As dangling bond with one As, one Ga and one In back-bond near the Al2O3/As-terminated In0.5Ga0.5As(001) interface, 1.3 Å into the In0.5Ga0.5As from interface 1, the upper As-terminated (001) face of In0.5Ga0.5As against Al2O3, total charge 0, reaction: among the atoms of As-H + HCl, a step that breaks As-H and As-H and forms H-H
functional: HISS
remark: one path at one site in one model; a more direct path may be much lower; a lower spin state wasn't relaxed; not checked against measurements
energy of the activated complex (ref. charge-neutral passivated site alone and free HCl): 1.20 eV